Calculated properties

At the HSE06+D3 level, CBr4 (I-42m) shows an average electron effective mass of 1.43 m0.